amorphous HfO$_{2}$ film surface with an areal OH density of 6.7/nm², reaction HfCl4 → HfCl3* + Cl* at a full inhibitor layer of hexafluoroacetylacetone (enol) (bound by Hhfac + OH* → C5HO2F6* + H2O; 2.5 per nm²), less one molecule per cell,, surface cell area 1.19 nm², p = 10 Pa; transition-state theory on ωB97M-V//r2SCAN+rVV10 (remark: not checked against measurements; one patch of a glass that a learned potential made; the reference layer relaxed to a lower form; with estimated vibrations); Arrhenius activation energy E$_{a}$ with the adsorbed state as initial state, T = 250 °C: 0.52 eV; common logarithm of the forward reaction rate coefficient (per second, from the adsorbed state) at 250 °C: 7.0; lg(k$_{rev}$/s⁻¹), T = 250 °C: 4.3; log10(r$_{fwd}$ / s⁻¹) per site at 250 °C, reverse reaction neglected: 4.1